Computed values

Formula & Space group & Case & Method & Remark & Result \\
\hline
diffusion of Cu along the Σ9 (221)[1$\bar{1}$0] symmetric tilt grain boundary of fcc Rh & - & - & RPBE & the same calculation in r2SCAN missed its lab check & ΔE$_{seg}$ (reference: most stable solute site in bulk Rh, negative = segregation favored) -0.11 eV \\
β-gallium oxide & - & nitrogen-vacancy pair (N$_\text{O}$–V$_\text{O}$), first O site 4-coordinate by Ga, mean 2.01 Å, second O site 3-coordinate by Ga, mean 1.87 Å, spin-only moments 1 μB (charge +2) and 0 μB (charge +1), charge +1 in a higher-lying local minimum & HSE06 & - & trap level E$_t$ − E$_v$ (+2/+1) 2.27 eV; trap depth E$_c$ − E$_t$ (+2/+1) 1.93 eV \\
polar orthorhombic (space group No. 29) Hf$_{0.5}$Zr$_{0.5}$O$_2$ co-substituted with Al (3.12% of cation sites) and Gd (3.12% of cation sites) plus compensating O-site vacancies (1.56% of O sites) & - & at zero stress, single quasirandom Hf$_{15}$Zr$_{15}$AlGdO$_{63}$ supercell without domain walls, tensor axes: 1 long axis, 3 along P (P = 0 in fluorite) & r2SCAN & not checked against measurements & piezoelectric stress coefficient e$_{33}$ -1.39 C m⁻²; piezoelectric stress coefficient e$_{31}$ -1.90 C m⁻²; piezoelectric stress coefficient e$_{32}$ -1.56 C m⁻²; piezoelectric stress coefficient e$_{15}$ -0.25 C m⁻²; piezoelectric stress coefficient e$_{24}$ 0.76 C m⁻² \\
hexagonal gallium nitride & - & substitutional sodium on the gallium site, 1 × 10^20 defects per cm^3, each with charge +1 and 3 unpaired electrons, no phonon scattering by free carriers & r2SCAN + T-matrix and Boltzmann transport & this method missed its lab check on dopants that give free carriers; the defect's scattering is probably a little low; leaves out scattering by the defect's spin or reorientation; the change in the bonds probably reaches beyond the atoms calculated; sensitive to a small gap between the defect's levels & κ$_L$ (⊥ c, 300 K) 83.8 W/(m K); phonon thermal conductivity parallel to the c-axis at room temperature 84.3 W/(m K) \\
thermal atomic layer deposition of Ni on Ni(111) from NiCl$_2$ and SiH$_4$, with NiCl$_2$ dosed first & - & doses: 10 Pa for 2 s then 100 Pa for 10 s, with 5 s purges & a mean-field microkinetic model on r2SCAN+rVV10//rev-vdW-DF2 (worse than guessing on published processes) & this model missed its lab check; growth may be false or begin too cold, as the functionals may put it too far downhill; some by-products' volatility is assumed & low-temperature edge of the ALD window for temperatures scanned from 50 to 400 °C 225 °C; highest temperature of the ALD window, scanned from 50 to 400 °C 400 °C \\
product complex for the gas-phase protonolysis reaction RhCl3 + HBr → RhBrCl2 + HCl & - & singlet state & ωB97X-D3(BJ) & - & H–Cl separation for the bond created by the reaction 1.30 angstrom; Mayer bond order for the hydrogen–chlorine bond established in the course of the reaction 0.91 \\
HfO2 & Pca21 & Ti on Hf's site next to interstitial H, charge -3, spin 1, about C1 symmetry, nucleus: O with 2 Hf at 1.99 to 2.06 Å and 1 Ti at 2.21 Å, 2.21 Å from the atom with the most spin & DD-PBE0 on HSE06 geometries & the electron may be partly the host's own & ¹⁷O hyperfine coupling (A$_{xx}$ + A$_{yy}$ + A$_{zz}$)/3 1.47 MHz; axial component of the ¹⁷O hyperfine tensor, (A∥ − A$_{iso}$)/2 -0.66 MHz; eQV_zz/h at the ¹⁷O nucleus 1.29 MHz; integrated spin magnetization in the atom's Voronoi volume 0.035 electrons \\
amorphous In-Ga-Zn-O (In:Ga:Zn = 1:4:1) & - & O atom (bonded to 1 In, 1 Ga and 1 Zn; 3.09 Å from the defect) at interstitial H (charge -1; as a hydroxyl; nearest metals Ga at 2.3 Å, Zn at 2.6 Å, Ga at 2.6 Å, In at 2.8 Å and Zn at 2.9 Å) & HSE06 on r2SCAN geometries & such values missed their lab check; a learned potential made the glass; metals trap two of the electrons, and in HSE06 such forms are almost never as stable as charge +1; includes a lasting rearrangement of the glass & oxygen-17 quadrupolar coupling C_Q 4.54 MHz \\
a single W adatom on Ta(110) with Pd in a quarter of its top layer & - & - & transition-state theory on PBEsol with r2SCAN+rVV10's prefactor & not checked against measurements; the added element's arrangement is assumed & per-path rate constant for hopping in the lowest-barrier direction at 25 °C 9.6e-11 s⁻¹; per-path rate constant for hopping in the lowest-barrier direction at 100 °C 3.3e-06 s⁻¹; per-path rate constant for hopping in the lowest-barrier direction at 250 °C 0.50 s⁻¹; per-path rate constant for hopping in the lowest-barrier direction at 400 °C 370 s⁻¹ \\
monoclinic ZrO2 & P21/c & Ni on Zr's site, charge -1, spin 1/2, about C1 symmetry, nucleus: O with 1 Ni at 1.86 Å and 2 Zr at 2.07 to 2.08 Å, 1.86 Å from the atom with the most spin & r2SCAN on HSE06 geometries & in a test radical the isotropic part was over 25% off the all-electron value & ¹⁷O hyperfine coupling (A$_{xx}$ + A$_{yy}$ + A$_{zz}$)/3 -6.69 MHz; axial component of the ¹⁷O hyperfine tensor, (A∥ − A$_{iso}$)/2 4.51 MHz \\
a free-standing (111) film of 5 cation layers cut from polar orthorhombic (Pca21) Hf0.5Zr0.5O2 & - & polar axis c, Hf and Zr in alternate planes, with 4 HF taken up on each face per 45 Å² cell & LDA on r2SCAN+rVV10 geometries & not checked against measurements; some molecules are loosely bound and turn easily; sensitive to the arrangement of H & electron potential energy in vacuum outside the positive polar surface minus that outside the negative one -2.32 eV \\
cyclo[C(CH$_2$CH$_3$)(O)CHCHCHCH]_ads → cyclo[C(CH$_2$CH$_3$)(O)CHCCHCH]_ads + H_ads at the iridium (100) surface & - & - & harmonic transition-state theory on r2SCAN+rVV10//rev-vdW-DF2 & the same calculation in rev-vdW-DF2 missed its lab check on barriers & log10 of the forward rate constant in s⁻¹ at 200 °C 5.6; log10 of the forward rate constant in s⁻¹ at 300 °C 6.9; log10 of the forward rate constant in s⁻¹ at 400 °C 7.9; log10 k$_b$ (s⁻¹ per site, unit coverages) at 300 °C 7.5 \\
Si-H/NH-terminated β-Si$_3$N$_4$(0001) at 6.0 and 6.0 nm⁻² respectively & - & etch step (*N)2(*NH)SiH + HF(g) → (*N)2(*NH)SiF + H2(g) (HF replacing H), 1.50 nm² surface cell & HSE06-D3(BJ)//r2SCAN+rVV10 & not checked against measurements & adsorption energy of the pre-reaction complex (negative if exothermic) -0.46 eV; reaction energy from separated reactants to separated products -1.42 eV; ΔE$_{rxn}$ from isolated reactants to adsorbed products (before desorption) -1.51 eV; desorption energy of the gas-phase product 0.09 eV \\
H loss from SiH$_3$N(C(CH$_3$)(NCH(CH$_3$)$_2$))(CH(CH$_3$)$_2$)* to give SiH$_2$N(C(CH$_3$)(NCH(CH$_3$)$_2$))(CH(CH$_3$)$_2$)* + H* on CoSi(100) (Co/Si-terminated) & - & - & harmonic transition-state theory on r2SCAN+rVV10//rev-vdW-DF2 & the same calculation in rev-vdW-DF2 missed its lab check on barriers; a lower, chelated state may have been missed; it probably has a faster way to split; the slab's lower magnetic state isn't used & log10 of the forward rate constant in s⁻¹ at 200 °C 7.7; log10 of the forward rate constant in s⁻¹ at 300 °C 8.7; log10 of the forward rate constant in s⁻¹ at 400 °C 9.4 \\
a free-standing (110) film of 4 cation layers cut from rutile (P42/mnm) GeO2 & - & 2×1 cell, with 1 × (3 O replaced by 2 N) on each face per 36 Å² cell & r2SCAN+rVV10 & not checked against measurements & mean cation q$_{Bader}$ (cation layer 1 from the surface, two-face average) 2.34 e; mean cation q$_{Bader}$ (cation layer 2 from the surface, two-face average) 2.59 e \\
α-alumina & - & lanthanum-oxygen pair (La$_\text{Al}$–O$_\text{i}$), charge +1, spin 1/2, about C1 symmetry, nucleus: O with 3 Al at 1.81 to 1.93 Å and 1 La at 2.16 Å, 2.4 Å from the atom with the most spin & r2SCAN on HSE06 geometries & - & eQV_zz/h at the ¹⁷O nucleus 3.13 MHz; integrated spin magnetization in the atom's Voronoi volume 0.027 electrons \\
w-aluminum nitride & - & gallium-vacancy pair (Ga$_\text{Al}$–V$_\text{Al}$), net magnetization 2 μB (q = +1), 3 μB (q = 0) & r2SCAN & may be a broken-symmetry spin state; such values missed their lab check & emission bandwidth at 0 K for electron capture by a center of charge +1 0.43 eV \\
(Li, P) co-doped layered hexagonal GaN with 4.17% Li and 4.17% P on the cation sites, layers held flat & - & no applied stress, one SQS realization with cell contents Ga$_{44}$Li$_2$P$_2$N$_{48}$ & PBEsol & not checked against measurements & ΔE vs. wurtzite (B4) 434.5 meV per formula unit \\
3C-silicon carbide & - & substitutional chromium on the silicon site, 3C polytype, charge +1, spin 1/2, about D2d symmetry, nucleus: Cr with 4 C at 1.89 to 1.90 Å, part of the defect and with the most spin & PBEsol on HSE06 geometries & - & integrated spin magnetization in the atom's Voronoi volume 1.079 electrons \\
rock-salt AlN co-doped with 16.7 at.% In and 16.7 at.% Gd (cation basis) & - & no applied stress, one SQS realization with cell contents Al$_{32}$In$_8$Gd$_8$N$_{48}$ & HSE06 on r2SCAN+rVV10 geometries & the same calculation in r2SCAN+rVV10 missed its lab check & ΔE vs. wurtzite (B4) 432.3 meV per formula unit \\
Si(111):H (1 H per top Si) & - & etch step (*Si)3SiBr + HCl(g) → (*Si)2SiBrCl + *SiH (HCl breaking the Si-Si back bond), 1.15 nm² surface cell & HSE06-D3(BJ)//r2SCAN+rVV10 & not checked against measurements; other bonds change too; the product probably lies well above its usual form & reaction energy from separated reactants to product 1.29 eV \\
(0001) face of alpha-quartz SiO$_2$ bearing 9.7 geminal silanols per square nanometer & - & etch step (*O)SiF3 + ClF3(g) → *OClF2 + SiF4(g) (ClF3 breaking the last Si-O back bond; once the site has reacted with 1 HF), 1.44 nm² surface cell & r2SCAN+rVV10 & not checked against measurements; a better way to the gas may need less & desorption energy of the gas-phase product 0.39 eV \\
amorphous In-Ga-Zn-O (In:Ga:Zn = 2:1:3) & - & O atom (of a hydroxyl; neighbours Zn at 2.05 Å (which has 5 O), Zn at 2.06 Å (5 O), In at 2.21 Å (6 O); H at 0.985 Å; 0.98 Å from the defect) at interstitial H (charge -1; as a hydroxyl; nearest metals In at 2.3 Å, In at 2.5 Å, Zn at 2.5 Å, Zn at 2.6 Å and Zn at 2.7 Å) & r2SCAN & such values missed their lab check; a learned potential made the glass; metals trap two of the electrons, and in HSE06 such forms are almost never as stable as charge +1 & oxygen-17 quadrupolar coupling C_Q -5.38 MHz; η$_Q$ 0.17 \\
MgO & Fm-3m & B on Mg's site next to Ti on Mg's site, charge +1, spin 1, about C1 symmetry & DD-PBE0 on HSE06 geometries & - & total spin-up minus spin-down population of the B atoms 0.01 electrons; total spin-up minus spin-down population of the Mg atoms 0.07 electrons; total spin-up minus spin-down population of the O atoms 0.25 electrons; total spin-up minus spin-down population of the Ti atoms 1.68 electrons \\